Calculated properties

compound & system & theory & result \\
\hline
C2H2 adsorbed on Ni/Si-terminated NiSi(111) precovered with 13.0 Si per nm² & 1.16 nm² cell & rev-vdW-DF2 & shortest adsorbate-to-substrate C–Si bond distance 1.88 angstrom; longest carbon-hydrogen bond length in the adsorbate 1.11 angstrom; C–C bond length in the adsorbate 1.54 angstrom \\
CHCHCHCCH adsorbate on CoSi$_2$(111), Si-terminated & - & rev-vdW-DF2 & shortest adsorbate-to-substrate C–Si bond distance 1.88 angstrom; shortest adsorbate-to-substrate C–Co bond distance 2.07 angstrom; adsorbate C–H bond length 1.10 angstrom; longest carbon-carbon bond length in the adsorbate 1.45 angstrom \\